EAM (force field) gives TaTi2Mo9 (#71) a transverse sound velocity vt of the polycrystalline aggregate of 3.238 km s⁻¹ and a θD^el of 426.8 K.